Computed values

r2SCAN+rVV10//rev-vdW-DF2 run on the reaction Ru(Me-amd)* + O* → Ru(CH3NC(CH3)NCH2)* + OH* on Ru(10-11), Me-amd: N,N'-dimethylacetamidinate (remark: this method puts whole depositions too far uphill) finished: reaction energy (each species adsorbed separately) = 0.27 eV